{"compound": "RbGaO2", "space_group": "Pna21", "method": "r2SCAN", "density [g/cm³]": 4.73, "energy above competing phases [meV/atom]": 9, "cohesive energy [eV/atom]": 4.32}
{"compound": "Cs2CuAs", "space_group": "Cmcm", "system": "gap: HSE06, wavelength: 589, thickness: 500", "method": "r²SCAN with independent particles and HSE06's gap, at long wavelengths", "long-wave refractive index by independent particles": 2.53, "long-wave birefringence by independent particles": 0.291}
{"compound": "K3NaBe2F8", "space_group": "P-3m1", "method": "r2SCAN", "formation energy [eV per atom]": -3.3}
{"compound": "NbC", "space_group": "P63/mmc", "method": "r2SCAN", "width of the hyperbolic range of photon energy [eV]": 0.00, "chroma C*": 7, "lightness L*": 74, "redness a*": 6, "yellowness b*": 5, "least plasma energy over polarisations [eV]": 3.69}
{"compound": "SbSeI", "space_group": "Pnma", "method": "r²SCAN+rVV10", "density-of-states mass of the electrons [mₑ]": 1.03, "electron mass in the lightest direction [mₑ]": 0.20, "electron mass in the heaviest direction [mₑ]": 1.02, "electrons' distance to the next band at their edge [eV]": 0.11, "density-of-states mass of the holes [mₑ]": 3.58, "hole mass in the lightest direction [mₑ]": 0.92}
{"compound": "pyrite-type platinum diphosphide", "method": "r2SCAN", "calculated band gap [eV]": 1.3}
{"compound": "Bi4Re2O13", "space_group": "P21", "method": "DD-r²SCANH with spin-orbit coupling", "calculated band gap [eV]": 4.4}
{"compound": "Mg2Ga2O5", "space_group": "C2/m", "method": "G0W0 from r²SCAN", "calculated excess of the least direct gap over the band gap by G0W0, before the exciton [eV]": 0.00}
{"compound": "Lu3BC3", "space_group": "Cmcm", "method": "r²SCAN+rVV10", "volume [Å³ per atom]": 14}
{"compound": "LiMgBN2", "space_group": "I-4m2", "observed": "LiMgBN2 (tetragonal): density = 1.81 g/cm³ (X-ray density)", "method": "HSE06", "calculated least direct gap [eV]": 4.69, "density [g/cm³]": 1.85, "energy above competing phases [meV/atom]": -12}
{"compound": "YO(OH)", "space_group": "P21/m", "method": "HSE06", "calculated band gap [eV]": 5.8}
{"compound": "LuIrSi", "space_group": "Pnma", "method": "r²SCAN+rVV10", "magnetic moment [μB per atom]": 0.0}